DFT results

MS-B86bl predicts that a neutral Zr vacancy defect (next to 6 N) in Zr8Ge2C3N3 [P-3m1] (48-atom cell, chemical potentials of the pure elements) (remark: doubtful: it includes the strain energy of another functional's geometry) has a formation enthalpy of 3.21 eV.

r2SCAN-L gives Nb2WB6 [R-3m] (remark: doubtful: it includes the strain energy of another functional's geometry) a formation energy referenced to the P6/mmm phases of NbB2 and WB2 of -7.454 meV atom⁻¹.

DFT (r2SCAN) predicts that a neutral Co vacancy defect in Mn2CoPtNi2Al2 [P-4m2] (32-atom cell, chemical potentials of the pure elements) (remark: doubtful: it includes the strain energy of another functional's geometry) has a formation enthalpy of 1.13 eV.

r2SCAN+rVV10 gives a neutral Sn vacancy defect (next to 6 S) in HfSn3S6Se2 [Pm] (24-atom cell, chemical potentials of the pure elements) a formation enthalpy of 3.86 eV.

SevenNet-l3i5 (machine-learned potential) predicts that the (100) facet of strontium molybdenum oxide (SrMoO4) [Cmcm] (3.8 Å slab) has a surface energy per unit area of 0.28 J/m2.

DFT-PBEsol gives a (101) thin film of Ti4PtZn intermetallic (thickness of about 9 Å, with substitution of the outermost Ti by Mn) a net spin moment of 0.62 Bohr magnetons per atom.

DFT (LDA) gives a neutral Y antisite on the Sc site (site 4 of 5) in yttrium scandium aluminum nitride (YSc5AlN7) [Cm] (28-atom cell, chemical potentials of the pure elements) (remark: doubtful: it includes the strain energy of another functional's geometry) a formation enthalpy of 0.62 eV.

hybrid DFT (HSE06) predicts that a neutral Ag-on-Au antisite (site 4 of 4) in PdAu7Ag4 [P-1] (24-atom cell) has a D(E) averaged from about 0.4 eV below to about 0.4 eV above EF of 0.222 states/eV per atom.

DFT (LDA) gives W at the As position in KDP-type H6AsNO4 (1 out of 4) (remark: doubtful: a missing or small moment may come from starting with too little spin, or none) a calculated energy gap between occupied and unoccupied states of 0.000 eV.

MACE-MPA-0 (machine-learned potential) gives indium bismuth selenide (InBiSe2) [Cm] an atomic volume of 30.6 Å3/atom.

DFT (r2SCAN) gives the (110) facet of TaV4Mo5 intermetallic [P4/mmm] (8.7 Å slab) a ⟨dNN⟩ of 2.586 Å, a film thickness (nucleus to nucleus) of 6.666 Å and a shortest nearest-neighbor distance of 2.519 Å.

HSEsol gives HfTaNb intermetallic [P3m1] a D(E) averaged from about 0.4 eV below to about 0.4 eV above EF of 0.983 states/eV per atom.